Calculated properties

crystal, system, functional, remark, "height of the crossing point above the initial-state minimum in the configuration coordinate diagram, electron capture at q = +1 [eV]", Marcus barrier height for electron trapping at the defect with charge +1 [eV], Marcus barrier for hole capture in charge state 0 [eV]
4H-silicon carbide, "Ru interstitial, total magnetic moment 1 μB for q = +1 and 0 μB for q = 0, metastable configuration at q = +1", r²SCAN, "one charge is never the lowest (negative U); such barriers missed their lab check, and real ones can be far lower", 0.61, 0.70, 0.32